Computed values

## Ca3TaN3 (Cmcm, No. 63), neutral Ar interstitial, 28-atom supercell
HSE results
calculated largest E_g near the Fermi energy: 1.216 eV
calculated energy gap between occupied and unoccupied states: 1.216 eV

## Cs2Li3GaO4 (Ibam), neutral Ga-on-Li antisite (site 1 of 2), 40-atom cell
HSE results
calculated largest E_g near the Fermi energy: 2.989 eV
calculated energy gap between occupied and unoccupied states: 2.989 eV

## ordered Ga0.5Al0.5As0.5Sb0.5 (Cm, No. 8), Ga-site Mg (site 1 of 3), 1-in-9 replacement
HSE results
remark: doubtful: the k-mesh, or the interpolation on it, may be too coarse
calculated largest E_g near the Fermi energy: 1.131 eV

## Sr2Sn3O8 (C2/m, No. 12), O-site Br (site 2 of 3), 1-in-16 replacement
HSE results
calculated largest E_g near the Fermi energy: 3.500 eV
calculated energy gap between occupied and unoccupied states: 0.000 eV

## ordered GaTe0.625S0.375 (P3m1, No. 156), S-site Se (site 2 of 3), 1-in-9 replacement
PBE0 results
calculated largest E_g near the Fermi energy: 1.378 eV
calculated energy gap between occupied and unoccupied states: 1.378 eV

## inverse perovskite Sr3GeO (Pnma, No. 62)
HSE results
calculated largest E_g near the Fermi energy: 0.743 eV
calculated energy gap between occupied and unoccupied states: 0.743 eV

## monoclinic ruthenium tetraphosphide, P-site Ge (next to 3 P and 1 Ru), 1-in-24 replacement
revTPSS results
calculated largest E_g near the Fermi energy: 0.496 eV
calculated energy gap between occupied and unoccupied states: 0.000 eV
experiment: undoped RuP4 (r, CdP4 type, P21/c): band gap 0.38 eV (powder, 300 to 500 K, thermal gap, twice the resistivity activation energy, resistivity vs temperature)

## ordered In0.375Ga0.625P0.875As0.125 (Cm, No. 8)
LDA results
calculated largest E_g near the Fermi energy: 0.670 eV
calculated energy gap between occupied and unoccupied states: 0.670 eV

## Ca2SnO4 (calcium orthostannate) (Pbam, No. 55), Sn-site Zr, 1-in-4 replacement
HSE results
calculated largest E_g near the Fermi energy: 4.605 eV
calculated energy gap between occupied and unoccupied states: 4.605 eV
experiment: undoped Ca2SnO4 (Pbam): band gap 5.05 eV

## MgSnO2 (Ama2), N substituting for O (next to 1 Mg and 3 Sn), 1 in 16
revTPSS results
calculated largest E_g near the Fermi energy: 1.589 eV
calculated energy gap between occupied and unoccupied states: 0.207 eV

## B5P3AsSb (R3m, No. 160)
r2SCAN+D3(BJ)-ATM+SOC results
calculated largest E_g near the Fermi energy: 0.254 eV
calculated energy gap between occupied and unoccupied states: 0.254 eV

## stannite CZTS, Sn-site Pd, 1-in-4 replacement
HSE results
calculated largest E_g near the Fermi energy: 0.525 eV
calculated energy gap between occupied and unoccupied states: 0.000 eV